PBEsol on r2SCAN+rVV10 geometries gives a t-Hf₀.₅Zr₀.₅O₂ (101) slab in vacuum (P42/nmc, 5 cation layers) (hkl relative to a 3.6 Å × 3.6 Å × 5.2 Å cell, alternating Hf and Zr cation planes, each surface covered with 6 H₂O per 45 Å² cell) (remark: the same calculation in r2SCAN+rVV10 missed its lab check; the bare film is only metastable) an average adsorption energy E_ads per H₂O molecule, referenced to the clean slab (negative if favourable) of -0.999 eV.
r2SCAN+rVV10 gives a t-HfO₂ (101) slab in vacuum (P42/nmc, 5 cation layers) (indexed with a = 3.6 Å, b = 3.6 Å, c = 5.2 Å, coverage of 5 H₂O per 45 Å² on each surface) (remark: this method missed its lab check; the bare film is only metastable; it may have no barrier to the lower form; only metastable) an average adsorption energy E_ads per H₂O molecule, referenced to the clean slab (negative if favourable) of -1.189 eV.
PBEsol on r2SCAN+rVV10 geometries gives a t-ZrO₂ (112) slab in vacuum (P42/nmc, 8 cation layers) (indexed with a = 3.6 Å, b = 3.6 Å, c = 5.2 Å, coverage of 1 HF per 37 Å² on each surface) (remark: not checked against measurements; the bare film is only metastable; it may have no barrier to the lower form; only metastable) an average adsorption energy E_ads per HF molecule, referenced to the clean slab (negative if favourable) of -2.636 eV.